Calculated properties

europium uranium fluoride Eu2UF8 in I4/mmm | HSE06 | calculated least direct gap: 0.12 eV
KLuFeO3 in Cmcm | HSE06 | calculated least direct gap: 2.59 eV
MnNb3O8 in Cm | HSE06 | calculated least direct gap: 0.81 eV
Cs2RbKV2O7 in C2/m | HSE06 | calculated least direct gap: 5.24 eV | calculated band gap with spin-orbit coupling: 5.07 eV
Sr2Cu(SeO3)3 in P-1 | HSE06 | calculated least direct gap: 3.75 eV
cesium sodium plutonium oxide Cs3NaPu2O9 in P-3m1 | HSE06 | calculated least direct gap: 2.72 eV
K2Mn3(SO4)3(OH)2·2H2O in Cmc21 | HSE06 | calculated least direct gap: 5.09 eV
C8H9BO5 in P-1 | HSE06 | calculated least direct gap: 4.29 eV | calculated band gap with spin-orbit coupling: 4.25 eV
potassium nickel chloride K3Ni2Cl7 in I4/mmm | HSE06 | calculated least direct gap: 3.89 eV
calcium cerium titanium phosphide Ca3Ce2TiP6 in C2/m | HSE06 | calculated least direct gap: 1.17 eV | calculated band gap with spin-orbit coupling: 0.57 eV
C6H4BrN3O4 in P21/c | r2SCAN+rVV10 | calculated least direct gap: 1.92 eV
CsK2BS3 in Pmmn | HSE06 | calculated least direct gap: 3.82 eV | calculated band gap with spin-orbit coupling: 3.53 eV
SrPtTeO6 in P312 | HSE06 | calculated least direct gap: 4.15 eV | calculated band gap with spin-orbit coupling: 3.94 eV | calculated least direct gap with spin-orbit coupling: 3.94 eV
Tl3CeBr2Cl6 in P2/m | HSE06 | calculated least direct gap: 1.02 eV
sodium copper fluoride Na2Cu2F7 in Imma | HSE06 | calculated least direct gap: 0.87 eV
barium niobium vanadium oxide BaNbVO6 in P3 | r2SCAN | calculated least direct gap: 3.11 eV
Na3VSi4O11·H2O in P-1 | HSE06 | calculated least direct gap: 3.40 eV
RbLi2AsI6 in R-3 | r2SCAN+rVV10 | calculated least direct gap: 2.91 eV | calculated band gap with spin-orbit coupling: 2.63 eV
alpha-tetraphosphorus tetrasulfide | r2SCAN+rVV10 | calculated least direct gap: 2.23 eV
In5As3Se3 in Pmm2 | HSE06 | calculated least direct gap: 0.87 eV | calculated band gap with spin-orbit coupling: 0.87 eV
Cr2Se3S in P3m1 | HSE06 | calculated least direct gap: 0.55 eV
KUOS2 in P21/m | HSE06 | calculated least direct gap: 3.08 eV
Na2TeCl6 in R-3 | HSE06 | calculated least direct gap: 3.86 eV | calculated band gap with spin-orbit coupling: 3.49 eV | calculated least direct gap with spin-orbit coupling: 3.62 eV
C14H10O2N2Cl2 in P-1 | r2SCAN+rVV10 | calculated least direct gap: 3.30 eV